Compound  System  Theory  Remark  Result
amorphous InGaZnO_x (In/Ga/Zn molar ratio 4/2/3)  In atom (neighbours O at 2.09, 2.18, 2.22, 2.27 and 2.43 Å; H at 1.80 Å; nearest metal In at 3.08 Å; 1.8 Å from the defect) at an O vacancy holding two H (charge +2; as one H on metal and a hydroxyl; the missing O was bonded to 3 In; nearest metals In at 2.1 Å, In at 2.5 Å, Zn at 2.8 Å, In at 2.9 Å and Zn at 3.4 Å)  LAK on r2SCAN geometries  such values missed their lab check, which had only other elements; a learned potential made the glass  indium-115 quadrupolar coupling C_Q 343 MHz; ηQ 0.20
InGaZnO4 (amorphous)  In atom (bonded to 5 O; 3.20 Å from the defect) at an O vacancy holding two H (charge +2; as one H on metal and a hydroxyl; the missing O was bonded to 1 In, 1 Ga and 1 Zn; nearest metals Zn at 1.9 Å, Ga at 2.0 Å, In at 2.5 Å, Ga at 2.7 Å and Ga at 3.1 Å)  HSE06 on r2SCAN geometries  such values missed their lab check, which had only other elements; a learned potential made the glass; the sign means little, as η is near 1  indium-115 quadrupolar coupling C_Q -197 MHz
amorphous InGaZnO_x (In/Ga/Zn molar ratio 5/1/6)  In atom (bonded to 6 O; 3.95 Å from the defect) at interstitial H (charge -1; as H on metal; nearest metals Zn at 1.7 Å, Zn at 1.8 Å, Zn at 2.7 Å, Zn at 3.1 Å and Zn at 3.2 Å)  HSE06 on r2SCAN geometries  such values missed their lab check, which had only other elements; a learned potential made the glass; usually not the lowest form at this charge  indium-115 quadrupolar coupling C_Q 310 MHz
amorphous In-Ga-O with In:Ga = 3:1  In atom (bonded to 6 O; 2.96 Å from the defect) at interstitial H (charge -1; as H on metal; nearest metals In at 1.7 Å, Ga at 2.3 Å, In at 3.0 Å, Ga at 3.2 Å and Ga at 3.2 Å)  LAK on r2SCAN geometries  such values missed their lab check, which had only other elements; a learned potential made the glass; the structure isn't a minimum in HSE06; usually not the lowest form at this charge; includes a lasting rearrangement of the glass  indium-115 quadrupolar coupling C_Q 336 MHz